DFT results

- Al2NP (P3m1), (11-20) surface, 10.5 Å film: PBE+D3(BJ) ionization potential 4.97 eV
- CdHgZnSe3 (P3m1), (11-20) facet, 8.6 Å thick film: PBEsol electron affinity 4.54 eV
- InGaS2 (R3m): PBE+D3(BJ) formation energy -0.62 eV per atom
- L10 NiCu, (110) facet, 3.5 Å thick film: PBEsol surface energy 2.24 J/m²
- LiLu2Pt (Fm-3m), (110) facet, 4.8 Å thick film: r2SCAN mean distance to the nearest neighbour 2.799 Å, distance between the film's outermost nuclei 2.872 Å, shortest distance between two atoms 2.715 Å
- ordered Hf0.5Ti0.5O2 (I4_1/amd), (110) facet, 7.2 Å thick film: PBE surface energy 0.85 J/m²
- ordered Ge0.5Si2.5N4 (I-4), neutral germanium-on-silicon antisite (site 2 of 2), 28-atom supercell, referenced to the pure elements: LDA (remark: doubtful: it includes the strain energy of another functional's geometry) formation energy 2.14 eV
- Cd3SeS2 (Imm2), (100) facet, 4.2 Å thick film: HSE06@PBE ionization potential 6.52 eV
- corundum V2O3, (0001) facet, 7.1 Å thick film: PBEsol mean distance to the nearest neighbour 1.856 Å, distance between the film's outermost nuclei 5.953 Å, shortest distance between two atoms 1.771 Å
- MgZn2SeTe2 (Imm2), (100) facet, 8.5 Å thick film: PBEsol ionization potential 5.46 eV
- Sc2YN3 (I4/mmm), (110) surface, 9.3 Å film: PET-OMat-S (machine-learned potential) surface energy 0.96 J/m²
- AlInGa2O6 (Cm): MACE-MPA-0 (machine-learned potential) elastic Debye temperature 440.4 K